DFT results

compound, symmetry, functional, result
Ni3Co2, C2/c, BEEF-vdW, net magnetic moment 1.05 μB/atom
Co6Pd2Sn3Sb, Pmm2, MACE-MPA-0 (machine-learned potential), formation energy 0.00 eV/atom